Calculated properties

Compound; Case; Functional; Calculated Eg (direct) [eV]; expt.
chalcopyrite copper gallium telluride; under uniaxial strain of -0.75% in the [001] direction; RS-DDH; 1.041; CuGaTe2 (I-42d): band gap = 1.24 eV (300 K, p-type)